Computed values

Q: What does r²SCAN give for the point defect Va_{Pd}^{×} (site 2 of 5) in tetragonal ScVPd14 in P4/mmm, No. 123 (32 atoms per supercell)?
A: The avg. 1NN radial relaxation around the defect (+ outward, − inward) is -0.028 Å and the maximum host-atom displacement is 0.035 Å.

Task: estimate the r²SCAN result for the point defect Va_{Ti}^{×} (site 2 of 3) in monoclinic Ti5Hf2C2N5 in C2/m, No. 12 (42 atoms per supercell).
Answer: avg. 1NN radial relaxation around the defect (+ outward, − inward) 0.101 Å and maximum host-atom displacement 0.131 Å